First-principles data

Calculations on Au on Hf's site in monoclinic HfO2 (P21/c) (charge 0, spin 1/2, about C1 symmetry, nucleus: Au with 4 O at 1.94 to 2.01 Å, part of the defect, 3.01 Å from the atom with the most spin) with PBEsol on HSE06 geometries (remark: transition-metal guests' couplings missed their lab check; this charge is never the stable one) yield an isotropic ¹⁹⁷Au hyperfine coupling a of 12.7 MHz and an axial ¹⁹⁷Au hyperfine coupling b (A∥ = a + 2b) of 0.79 MHz.

With r²SCAN on HSE06 geometries, we obtain for substitutional B adjacent to substitutional Au in Si-I (charge +1, spin 1/2, about C3v symmetry, nucleus: Au with 1 B at 2.23 Å and 3 Si at 2.51 Å, part of the defect, 2.23 Å from the atom with the most spin) (remark: transition-metal guests' couplings missed their lab check; sensitive to the k-mesh) an isotropic ¹⁹⁷Au hyperfine coupling a of 74.9 MHz and an axial ¹⁹⁷Au hyperfine coupling b (A∥ = a + 2b) of 15.3 MHz.